| Formula | Case | Method | Remark | Reaction energy (electronic) [eV] | Reaction free energy ΔG(T = 200 °C, p<sub>i</sub> = 1 bar for each gas) [eV] | Reaction free energy ΔG(T = 300 °C, p<sub>i</sub> = 1 bar for each gas) [eV] | Reaction free energy ΔG(T = 400 °C, p<sub>i</sub> = 1 bar for each gas) [eV] |
|---|---|---|---|---|---|---|---|
| the reaction 7/5 WO2Cl2(g) + 4/5 SiH(CH3)3(g) → W(s) + 2/5 WOCl3(g) + 4/5 SiCl2(g) + 12/5 CO(g) + 4 H2(g) | - | optB88-vdW//rev-vdW-DF2 | this method missed its lab check, putting depositions too far uphill | 6.95 | 2.76 | 2.05 | 1.34 |
| the reaction Ru(PhEt)(chd)(g) + 16 H2O(g) → Ru(s) + C6H6(g) + 8 CO2(g) + 22 H2(g) | PhEt: ethylbenzene, chd: 1,3-cyclohexadiene | rev-vdW-DF2 | this method missed its lab check, putting depositions too far uphill | 7.38 | -3.93 | -5.47 | -7.06 |
| reaction Ni(EtCp)2(g) + 7/4 HCHO(g) → Ni(s) + 9/4 cyclo[C(CHCH3)CHCHCHCH](g) + 7/4 H2O(g) | - | optB88-vdW//rev-vdW-DF2 | this method missed its lab check, putting depositions too far uphill | -0.53 | -1.45 | -1.64 | -1.82 |
| reaction Cu(P(CH3)3)(acac)(g) + 7/4 O2(g) → Cu(s) + CH3C(O)CHCO(g) + P(CH3)3(g) + CO2(g) + 3/2 H2O(g) | acac: acetylacetonate | optB88-vdW//rev-vdW-DF2 | this method missed its lab check, putting depositions too far uphill | -5.79 | -7.13 | -7.39 | -7.65 |
| deposition of MoSi<sub>2</sub>(s) from MoI<sub>4</sub>(g) and 10/3 SiH<sub>3</sub>CH<sub>3</sub>(g) releasing 4/3 SiI<sub>3</sub>CH<sub>3</sub>(g), 4 H<sub>2</sub>(g) and 2 CH<sub>4</sub>(g) | - | rev-vdW-DF2 | this method missed its lab check, putting depositions too far uphill | -4.29 | -5.46 | -5.69 | -5.93 |
| reaction 5/2 Zr(CH3)2Cp2(g) + Si2Cl6(g) + 10 H2(g) → ZrSi2(s) + 3/2 ZrCl4(g) + 15 C2H4(g) | - | rev-vdW-DF2 | this method missed its lab check, putting depositions too far uphill | 2.15 | -0.58 | -1.40 | -2.16 |
| reaction of RuF₅(g) with 4 AlH(CH₃)₂(g) to give RuAl(s), 2 Al(CH₃)₂F(g), AlF₃(g) and 4 CH₄(g) | - | optB88-vdW//rev-vdW-DF2 | this method missed its lab check, putting depositions too far uphill | -16.49 | -16.51 | -16.60 | -16.68 |
| reaction 5 MoO2Cl2(g) + 31/2 SiH3N(CH3)2(g) → Mo5Si3(s) + 5/2 SiCl4(g) + 31/2 CH3NCH2(g) + 10 SiO(g) + 31 H2(g) | - | RPBE//rev-vdW-DF2 | this method missed its lab check, putting depositions too far uphill | 25.74 | -1.22 | -6.00 | -10.83 |
| reaction 3 HfBr4(g) + 9/2 (CH3)2NNH2(g) → Hf3N4(s) + 9/2 CH3NCH2(g) + 12 HBr(g) + 1/2 NH3(g) | - | RPBE//rev-vdW-DF2 | this method missed its lab check, putting depositions too far uphill | 7.95 | 0.13 | -1.13 | -2.40 |
| the reaction Ni(iPr-amd)2(g) + SiH4(g) → NiSi(s) + 2 CH3CH(CH3)NCHCH3(g) + 4/3 CH3CCH(g) + 2 HCN(g) + 13/3 H2(g) | iPr-amd: N,N'-diisopropylacetamidinate | rev-vdW-DF2 | this method missed its lab check, putting depositions too far uphill | 5.71 | -0.87 | -2.03 | -3.19 |
| reaction TiF<sub>4</sub>(g) + 4 SiH<sub>3</sub>CH<sub>3</sub>(g) → TiSi<sub>2</sub>(s) + 2 SiF<sub>2</sub>(g) + 4 H<sub>2</sub>(g) + 4 CH<sub>4</sub>(g) | - | RPBE//rev-vdW-DF2 | this method missed its lab check, putting depositions too far uphill | 1.06 | -1.61 | -2.15 | -2.70 |
| reaction Mo((CH3)3CN)2(N(CH3)2)2(g) + 8 O3(g) → Mo(s) + 12 CO2(g) + 15 H2(g) + 2 N2(g) | - | r²SCAN+rVV10//rev-vdW-DF2 | this method missed its lab check, putting depositions too far uphill | -54.18 | -68.81 | -71.31 | -73.82 |